Calculated properties

Within PET-OMAD-S (machine-learned potential), cubic perovskite BaNbO3 [Pm-3m] (+2% biaxial strain in the (110) plane, other dimensions held) is found to have a strain energy of 13.34 meV per atom and a direction-averaged in-plane stress σip (positive for tension) of 7.510 GPa.
Within DFT (PBEsol), CuIn2Bi [R3m] ((0001) in-plane biaxial strain of +2.4%) (remark: doubtful) is found to have a strain energy of 6.022 meV per atom.
Experimentally, unstrained PdTe (NiAs type, P63/mmc) has a band gap of 0 eV (a metal, no gap). kotulskite (palladium monotelluride) [P6_3/mmc] (shear strain of +1.5% between the [1-100] and [0001] directions) was studied in DFT (PBEsol), where its calculated band-gap energy equals 0.00 eV.
Within DFT-LDA, Ti3IrCu2Al3 [P-62m] (at p = 12 GPa) is found to have a calculated band-gap energy of 0.00 eV.
Within DFT (r2SCAN), InBAsSb [P4/mmm] is found to have a D_calc of 6.471 g/cm^3, a nearest-neighbor distance averaged over all atoms of 2.663 Å, an a of 3.766 Å, a unit-cell edge length c of 5.830 Å and an average distance from the B site to its 6 nearest neighbors of 2.747 Å.
Ge3PbC4 [Pm] was studied in DFT (r2SCAN), where its calculated band-gap energy equals 0.00 eV.
C2H7N3S2 [P-1] (at p = 3 GPa) was studied in DD-r2SCANH (remark: doubtful: the cell may not be fully relaxed), where its calculated band-gap energy equals 3.01 eV.
Within r2SCAN+rVV10, Ga2Se2S [R3m] (remark: without LO-TO splitting) is found to have an ω_max(Γ) of 325 cm-1.
alpha-PbO2-type germanium dioxide ((010) in-plane biaxial strain of -3%) was studied in DFT (PBEsol), where its strain energy equals 24.85 meV per atom and its direction-averaged in-plane stress σip (positive for tension) equals -14.25 GPa.
Within DFT (r2SCAN), V5C4N [R-3m] is found to have a volume of 8.8 Å^3/atom.
CaIn2SiO6 [Cc] (at p = 2 GPa) was studied in DFT (PBEsol) (remark: doubtful), where its hole conductivity effective mass (directional harmonic mean) equals 2.345 mₑ.
Within HSE06+D3, C4H10F4SnS2 [P2_1/c] is found to have a calculated band-gap energy of 5.58 eV.
Within HSE06+D3(BJ), Sr3In2O4Te2 [R-3m] (at p = 3 GPa) (remark: doubtful: it relaxed to a cell whose proportions differ from the given one's by over 8%) is found to have a calculated band-gap energy of 0.00 eV.
C7H3F2As [P2_1/m] was studied in HSE06+D3(BJ), where its calculated minimum direct band gap equals 3.260 eV and its hole conductivity effective mass (directional harmonic mean) equals 2.702 mₑ.
YScNb3C4 [Cm] ((001) in-plane biaxial strain of -2.4%) was studied in DFT (r2SCAN), where its volume equals 13.1 Å^3/atom.
ZrCu4Cd [F-43m] was studied in MACE-MPA-0 (machine-learned potential), where its isotropic shear modulus μ (Hill approximation) equals 52.25 GPa, its Hill Young's modulus EH equals 137.6 GPa, its elastic stiffness c11 equals 180.0 GPa, its elastic stiffness c12 equals 97.23 GPa, its elastic stiffness c44 equals 61.08 GPa and its ν_VRH equals 0.316.